DFT results

a-In–Ga–Zn–O with cation ratio In:Ga:Zn = 1:3:2, O atom (bonded to 1 In and 3 Zn; 2.80 Å from the defect) at an O vacancy holding one H (charge +1; as H on metal; the missing O was bonded to 2 Ga and 1 Zn; nearest metals Ga at 1.7 Å, Zn at 1.9 Å, Ga at 2.1 Å, Ga at 2.9 Å and In at 3.5 Å) / r²SCAN (remark: such values missed their lab check; a learned potential made the glass) / C_Q (e²qQ/h) of ¹⁷O 1.76 MHz / electric field gradient asymmetry parameter 0.45
free-standing ZrO2 slab (parent phase: antipolar orthorhombic Pbca, orientation: (100), cation layers: 6), indices for (a, b, c) = (10.1, 5.3, 5.1) Å, 3 H2O(ads) per 27 Å² on each side / PBEsol on r²SCAN+rVV10 geometries (remark: not checked against measurements) / formation energy relative to monoclinic P21/c bulk and gas-phase H2O at 0 K -109.9 meV per cation / polymorph energy of the bulk from which the slab was cut, measured from the monoclinic (P21/c) bulk 41.0 meV per cation
β-Si3N4(0001) with 6.0 OH and 6.0 NH per nm², reaction MoF6 → MoF5* + F* (opening one of the surface's Si-N bonds), 1.50 nm² cell, gas at 10 Pa / transition-state theory on HSE06-D3(BJ)//r²SCAN+rVV10 (remark: r2SCAN+rVV10 missed its lab check on sticking probabilities; a lower path may exist; includes a surface proton's move; other bonds change too; the slab has a lower form; with estimated vibrations) / log10(k/s⁻¹) from the adsorbed state at 250 °C -15.4
Ir(211) with adsorbed CH2F2 / rev-vdW-DF2 (remark: this method missed its lab check) / adsorbate binding energy (negative = attractive) -0.28 eV / E_form (ref. HF(g), CH4(g), H2(g)) 1.42 eV
InGaZnO4 (R3m) with Ta on 11.1% of the Ga sites (1.4×10²¹ cm⁻³), crystal with Ga and Zn in separate layers, periodic array of neutral dopants, at the undoped r2SCAN lattice, no spin-orbit coupling / LAK on r²SCAN geometries (remark: not checked against measurements) / relative band velocity at E_F (doped/undoped, with the dopant-array band-folding correction) 0.98 / Bloch spectral weight of the unfolded band at the Fermi level E_F 94 % / Ta-projected weight of the band at E_F 2.8 % / projected weight of the undoped band on the atom to be replaced, at the Fermi surface 2.0 %
Re_Ti defect in a free-standing TiS3 monolayer / rev-vdW-DF2 / equilibrium charge state at midgap 1 e
dissociation of BOC(CH3)(CHC(CH3)(O))* into acac* and B* on Ru(0001), acac: acetylacetonate / optB88-vdW//rev-vdW-DF2 (remark: the same calculation in rev-vdW-DF2 missed its lab check) / activation barrier relative to the adsorbed reactant 1.25 eV
GeSi3 in P-4m2, tetragonal, Ti_Ge, ordered phase of the alloy, optimal growth conditions for incorporation, chemical potentials of -1.66 eV (Ti) and 0 eV (Ge) relative to their elemental references / r²SCAN with HSE06 band edges (remark: not checked against measurements) / defect formation energy ΔH_D,q (q = +2, E_F = E_V) 4.17 eV / defect formation energy ΔH_D,q (q = +1, E_F = E_V) 4.09 eV / defect formation energy ΔH_D,q (q = 0, E_F = E_V) 3.90 eV / defect formation energy ΔH_D,q (q = -1, E_F = E_V) 5.12 eV / defect formation energy ΔH_D,q (q = -2, E_F = E_V) 6.51 eV / defect formation energy at mid-gap 3.90 eV
fourth transition state in the aqueous cleavage of the Si-N bond of Si(NH2)3-NHBH2 (a cluster model of SiBN) by acid hydrolysis with H3O⁺, 3 further explicit waters, etchant at 1 mol/L, associative path; at this point: Si-N breaks and 3 H transfers / ωB97M-V/SMD//B3LYP-D4 / Si(central)–N(leaving) Wiberg index 0.36 / IAO charge on the central Si atom 1.76 e / net atomic charge of the leaving N from IAO population analysis -0.84 e
single Ta adatom on bare θ-TaN(0001), ending in Ta / r²SCAN+rVV10 (remark: this method missed its lab check on metal adatoms; the program warned about an electronic state; the slab's magnetism may be an artefact) / ΔE_ads from the free atom (negative = exothermic) -7.048 eV
LiNbO3-type LiTaO3, B_Li / HSE06 (remark: the host's gap is unsure) / trap level E_t − E_v (0/2+) 4.96 eV / trap depth E_c − E_t (0/2+) 0.52 eV
the Si adatom on Si-terminated MnP-type NiSi(011), ideal cut, lowest-energy termination / r²SCAN (remark: this method missed its lab check on pure metals' adatoms) / E_m (∥ [100]) 0.72 eV / activation energy Q for [100] diffusion, formation plus migration, at exact stoichiometry and 300 °C 0.88 eV / hopping barrier across [100] 0.27 eV / E_a of diffusion ⊥ [100], formation energy included, stoichiometric crystal at 300 °C 0.43 eV
Cu in Fm-3m, Mo-O pair (Mo on Cu's site and interstitial O), 108-site supercell, 1.90 Å apart, sharing 3 host neighbours, O beside 3 Cu / RPBE on rescaled r²SCAN geometries (remark: not checked against measurements) / binding energy (positive for attraction) 0.543 eV
a-In–Ga–Zn–O with cation ratio In:Ga:Zn = 2:2:1, O atom (bonded to 2 Ga and 1 Zn at 1.85 to 2.05 Å), quenched structure 1, no defects / LAK on r²SCAN geometries (remark: such values missed their lab check; a learned potential made the glass) / C_Q (e²qQ/h) of ¹⁷O 4.08 MHz
RuH(g) + e⁻ → Ru(g) + H⁻(g) / B2GP-PLYP-D3(BJ)//ωB97X-D3(BJ) (remark: not checked against measurements; an atom's spin-orbit lowering may be too small) / 0 K thermochemical limit for the reaction 2.02 eV
half-Heusler MgPdSb in F-43m, cubic, (111) single crystal, in-plane transport perpendicular to [10-1], fully diffuse surface scattering (p = 0) / r²SCAN + a Boltzmann size-effect model (remark: not checked against measurements; its bulk resistivity comes from a calculation that missed its lab check) / electrical resistivity at T = 295 K for a square cross-section interconnect line with 5 nm width 32.6 uOhm cm / electrical resistivity at T = 295 K for a square cross-section interconnect line with 10 nm width 21.2 uOhm cm / electrical resistivity at T = 295 K for a square cross-section interconnect line with 20 nm width 15.5 uOhm cm
gas-phase ion-pair formation e⁻ + Me2NNH2 → NMe2⁺ + NH2⁻ + e⁻, parent molecule: 1,1-dimethylhydrazine / r²SCAN-D4//ωB97X-D3(BJ) (remark: not checked against measurements; a ground state's spin is unsure; the ion is taken intact, though it has a lower isomer) / 0 K thermochemical limit for the reaction 10.32 eV
an extra Ru atom in borosilicate glass with four B to 15 Si, charge -1, Fermi level at mid-gap, mean over cells' lowest sites / r²SCAN (remark: not checked against measurements; the glass is a bond-switching model) / formation energy with μ_Ru = E(bulk Ru) 6.18 eV / solution energy referenced to the isolated Ru atom -0.09 eV
gas-phase dissociation ZnEt(iBu) → Zn(iBu) + C2H5 / PBE0-D3(BJ)//ωB97X-D3(BJ) (remark: not checked against measurements) / bond strength (BDE, 0 K) 2.69 eV
Br-terminated Si(100)-(2×1), one Br per dimer atom, etch step (*Si)2SiBr2 → the surface without it + SiBr2(g) (SiBr2 leaving; once the site has reacted with 1 HBr), lateral cell area of 1.18 nm² / RPBE//r²SCAN+rVV10 (remark: r2SCAN+rVV10 missed its lab check on desorption; includes the strain of a crowded layer) / ΔE to the separated products 0.36 eV / E_des of the gaseous product -0.44 eV
SiIN(CH3)2* dissociation to SiN(CH3)2* + I* over Si-terminated TiSi(210) (lattice constants b < c < a) / r²SCAN+rVV10//rev-vdW-DF2 (remark: the same calculation in rev-vdW-DF2 missed its lab check) / activation barrier relative to the adsorbed reactant 0.06 eV
an adatom of Al on free-standing monolayer 2H-WS2 / r²SCAN+rVV10 (remark: a shallow level, mostly set by the cell's size; depends on the cell's size; such values missed their lab check) / trap level E_t − E_v (0/+) 1.52 eV / trap depth E_c − E_t (0/+) 0.45 eV / absolute (+1/0) transition level (vacuum level = 0) -4.43 eV
Ba-substituted perovskite SrTiO3 (3 Ba on Sr sites per 4 formula units), lowest arrangement found, (001) film at 0% biaxial strain, space group Pm, pseudocubic axes a ≤ b / GGA-PBEsol (remark: not checked against measurements; for one orientation of the dopants; the cell is polar, so this may be a frozen ferroelectric's response; omits the quantum motion that keeps real SrTiO3 non-polar; includes local shifts around the defects) / ionic polarization P_ion (nominal charges) 20.9 μC cm⁻²
amorphous Al2O3 film surface with an areal OH density of 7.2/nm², reaction SiH4 → SiH3* + H*, lateral cell area: 1.11 nm² / optB88-vdW//r²SCAN+rVV10 (remark: r2SCAN+rVV10 missed its lab check on barriers; one patch of a glass that a learned potential made; the slab has a lower form) / E_TS relative to the separated reactants 0.53 eV
bare C54-TiSi2(001), C atom (bonded to 3 H and Si; one of 3 alike) of intact adsorbed SiMe3(NMe2), coverage 0.64 per nm² / PBEsol ΔSCF on r²SCAN+rVV10 geometries (remark: its lab check passed, but had no case like this; the thin slab distorts; the surface is metastable, as it has a lower form; a bond of the surface opens; the hole is probably overscreened in this small cell; a charge-transfer final state, so the main line may lie higher) / C 1s BE (vs. E_F, one-point calibration to experiment) 285.49 eV
gas-phase reaction Si(OMe)3(OSiMe3) → Si(OMe)3 + OSiMe3 / a collision-limit estimate on ωB97M(2)//PBE0-D3(BJ) (remark: not checked against measurements) / log10 of the upper-bound first-order rate constant (s⁻¹) in the high-pressure limit at 200 °C -46.4 / log10 of the upper-bound first-order rate constant (s⁻¹) in the high-pressure limit at 300 °C -34.8 / log10 of the upper-bound first-order rate constant (s⁻¹) in the high-pressure limit at 400 °C -26.6
AlN in P63mc, Tl on Al's site at the inversion domain boundary of the type IDB* on (10-10), charge 0 / PBEsol on r²SCAN geometries (remark: not checked against measurements) / E_seg at the site nearest the fault plane, negative for binding 0.078 eV / segregation energy at the lowest-energy site near the fault (negative = bound) -0.005 eV
reaction SiCl2Br⁺(g) → SiCl2⁺(g) + Br(g) / ωB97M-V//ωB97X-D3(BJ) (remark: not checked against measurements) / 0 K dissociation energy 3.89 eV
freestanding 1T-SnS2 monolayer with one S vacancy / HSE06 (remark: not checked against measurements) / E_f (q = 0) vs. α-S 1.89 eV / E^f(q = 0) at the Sn-rich limit 1.21 eV / E^f(q = 0) at the S-rich limit 1.89 eV
zinc-blende GeSi in F-43m, cubic, Ca_Si, chemical potentials referenced to the elemental phases / HSE06 (remark: not checked against measurements) / defect formation energy at mid-gap 2.55 eV / thermodynamically stable charge state at E_F = E_VBM + E_g/2 -1 e / defect formation energy ΔH_D,q (q = -1, E_F = E_V) 3.10 eV / defect formation energy ΔH_D,q (q = -2, E_F = E_V) 3.71 eV
the aqueous cleavage of the Si-N bond of Si(NH2)(OH)2-NHSiH3 (a cluster model of silicon nitride) by HF, 3 further explicit waters, etchant at 1 mol/L, associative path / r²SCAN-D4/SMD//B3LYP-D4 (remark: this method missed its lab check; in ωB97M-V/SMD it lies below a neighboring minimum, so is no barrier from that side) / Gibbs free energy of the second transition state (H transfer) relative to the separated reactants at 25 °C -4.6 kJ mol⁻¹ / ΔG(TS3, 2 H transfers) vs. separated reactants at 25 °C -6.7 kJ mol⁻¹
Pca2₁ ZrO2 with 6.25% In on cation sites, compensated by vacancies on 1.56% of O sites, (111) thin film under +2% epitaxial strain, equal biaxial, one Zr30In2O63 SQS supercell, single-domain, Cartesian 1 along the longest lattice vector of the polar cell, 3 along +P with fluorite as the zero of polarization / r²SCAN+rVV10 / e33^clamped-ion 0.58 C m⁻² / ionic contribution to the piezoelectric coefficient e33 -2.00 C m⁻² / C33 (clamped-ion) 407 GPa